DFT results

With GGA-PBE, we obtain for CaRe2B2 (I4/mmm, No. 139) a theoretical density of 8.61 g/cc, a signed distance to the hull of all other phases (positive above) of 189 meV per atom, an E_coh of 6.10 eV atom⁻¹ and a N(E_F) of 0.45 per eV per atom.
With r²SCAN, we obtain for ordered TiCo2Sn0.5Si0.5 (R-3m, No. 166) a theoretical density of 7.77 g/cc, a signed distance to the hull of all other phases (positive above) of 21 meV per atom, an E_coh of 5.03 eV atom⁻¹ and a N(E_F) of 0.21 per eV per atom.
Calculations on Li7CuFe2O10 (C2, No. 5) with r²SCAN+U yield a theoretical density of 3.87 g/cc and a signed distance to the hull of all other phases (positive above) of 27 meV per atom.
With r²SCAN, we obtain for NaV2F6 (P4_2/mnm, No. 136) a theoretical density of 3.60 g/cc, an E_coh of 4.93 eV atom⁻¹ and a N(E_F) of 0.318 per eV per atom.
With r²SCAN, we obtain for Ti2MoAl (P4/mmm, No. 123) a theoretical density of 5.66 g/cc, a signed distance to the hull of all other phases (positive above) of -17 meV per atom, an E_coh of 5.01 eV atom⁻¹ and a N(E_F) of 0.58 per eV per atom.
Calculations on Chevrel-phase SnMo6S8 with r²SCAN yield a theoretical density of 5.57 g/cc, a signed distance to the hull of all other phases (positive above) of 29 meV per atom, an E_coh of 4.80 eV atom⁻¹ and a N(E_F) of 0.70 per eV per atom.
Calculations on GaTeBr (Pnnm, No. 58) with GGA-PBE yield a theoretical density of 4.19 g/cc, a signed distance to the hull of all other phases (positive above) of -37 meV per atom and an E_coh of 2.74 eV atom⁻¹. When GaTeBr (phase not stated) is measured, the density is 4.83 g/cm³.
With r²SCAN, we obtain for Eu2ZrNb2O10 (C2/c, No. 15) a theoretical density of 6.57 g/cc, a signed distance to the hull of all other phases (positive above) of 26 meV per atom and an E_coh of 6.67 eV atom⁻¹.
With r²SCAN, we obtain for GdCoIrSi2 (I-4m2, No. 119) a theoretical density of 9.84 g/cc, a signed distance to the hull of all other phases (positive above) of -1 meV per atom, an E_coh of 5.98 eV atom⁻¹ and a N(E_F) of 0.30 per eV per atom.
Calculations on Na2LiYF6 (P21/c) with r²SCAN yield a theoretical density of 3.33 g/cc and an E_coh of 4.86 eV atom⁻¹.
Calculations on Os2NbGa (Fm-3m, No. 225) with r²SCAN yield a theoretical density of 15.10 g/cc, an E_coh of 6.69 eV atom⁻¹ and a N(E_F) of 0.065 per eV per atom.
With GGA-PBE, we obtain for Sr2TmTaO6 (P2_1/c, No. 14) a theoretical density of 7.30 g/cc and a signed distance to the hull of all other phases (positive above) of -37 meV per atom.
Calculations on SrCr2UO6 (Pmn2_1, No. 31) with r²SCAN yield a theoretical density of 7.58 g/cc, a signed distance to the hull of all other phases (positive above) of 26 meV per atom and an E_coh of 6.08 eV atom⁻¹.
With r²SCAN, we obtain for SrNi2Pd3 (P6/mmm, No. 191) a theoretical density of 8.52 g/cc, an E_coh of 4.13 eV atom⁻¹ and a N(E_F) of 0.842 per eV per atom.
Calculations on α-ScO(OH) with r²SCAN+rVV10 yield a theoretical density of 3.31 g/cc, a signed distance to the hull of all other phases (positive above) of -8 meV per atom and an E_coh of 5.91 eV atom⁻¹. Measurements on ScO(OH) (orthorhombic, Cmcm) find a density of 3.02 g/cm³.
Calculations on LaTaO4 (I41/amd) with r²SCAN yield a theoretical density of 6.42 g/cc, a signed distance to the hull of all other phases (positive above) of 103 meV per atom and an E_coh of 7.27 eV atom⁻¹.
Calculations on Cr2CCl2 (P-3m1, No. 164) with r²SCAN yield a theoretical density of 4.06 g/cc, a signed distance to the hull of all other phases (positive above) of 17 meV per atom and an E_coh of 4.26 eV atom⁻¹.
With r²SCAN, we obtain for SmZrSb (I4/mmm, No. 139) a theoretical density of 7.65 g/cc, a signed distance to the hull of all other phases (positive above) of 7 meV per atom and a N(E_F) of 0.94 per eV per atom.
With GGA-PBE, we obtain for LaBr2 (P6_3/mmc, No. 194) a theoretical density of 4.24 g/cc, a signed distance to the hull of all other phases (positive above) of 4 meV per atom and an E_coh of 4.15 eV atom⁻¹.
With r²SCAN, we obtain for Na2HgSe4 (I-42d, No. 122) a theoretical density of 5.11 g/cc and an E_coh of 2.40 eV atom⁻¹.
Calculations on AgBa2GaO5 (P4/mmm, No. 123) with r²SCAN yield a theoretical density of 6.84 g/cc, a signed distance to the hull of all other phases (positive above) of 71 meV per atom, an E_coh of 4.62 eV atom⁻¹ and a N(E_F) of 0.08 per eV per atom.
With GGA-PBE, we obtain for BaMg2Ag2 (I4/mmm) a theoretical density of 4.92 g/cc, a signed distance to the hull of all other phases (positive above) of -14 meV per atom, an E_coh of 2.23 eV atom⁻¹ and a N(E_F) of 0.55 per eV per atom.
With r²SCAN, we obtain for Pb7Th3Si6O25 (P1, No. 1) a theoretical density of 7.42 g/cc, a signed distance to the hull of all other phases (positive above) of 38 meV per atom and an E_coh of 6.01 eV atom⁻¹.
With r²SCAN, we obtain for MgB2N2 (R-3m, No. 166) a theoretical density of 3.40 g/cc and an E_coh of 5.43 eV atom⁻¹.
Calculations on KScSe2 (R-3m) with GGA-PBE yield a theoretical density of 3.78 g/cc and an E_coh of 4.18 eV atom⁻¹.
With r²SCAN, we obtain for Sr2PtGeO6 (I4/m, No. 87) a theoretical density of 7.61 g/cc, a signed distance to the hull of all other phases (positive above) of 95 meV per atom and an E_coh of 5.05 eV atom⁻¹.
Calculations on BeGeN2 (Pna2_1, No. 33) with r²SCAN yield a theoretical density of 4.96 g/cc, a signed distance to the hull of all other phases (positive above) of -161 meV per atom and an E_coh of 5.08 eV atom⁻¹.
Calculations on Ba5Mn2O9 (Imm2, No. 44) with r²SCAN+U yield a theoretical density of 6.08 g/cc.
Calculations on cubic perovskite SrFeO3 (Pm-3m) with r²SCAN+U yield a theoretical density of 5.57 g/cc, a signed distance to the hull of all other phases (positive above) of -10 meV per atom and a N(E_F) of 0.11 per eV per atom. In the lab, SrFeO3 (Pm-3m) shows a density of 5.488 g/cm³ (perovskite, from unit-cell volume).
Calculations on NaCu2F6 (C2/c) with r²SCAN yield a theoretical density of 4.39 g/cc, a signed distance to the hull of all other phases (positive above) of 28 meV per atom and an E_coh of 3.60 eV atom⁻¹.
Calculations on Sr2CrRuO6 (Fm-3m) with GGA-PBE yield a theoretical density of 5.93 g/cc, a signed distance to the hull of all other phases (positive above) of 76 meV per atom, an E_coh of 5.39 eV atom⁻¹ and a N(E_F) of 0.13 per eV per atom.
Calculations on Ni2TeBr2 (R3m, No. 160) with r²SCAN yield a theoretical density of 5.83 g/cc, a signed distance to the hull of all other phases (positive above) of 71 meV per atom and an E_coh of 3.28 eV atom⁻¹.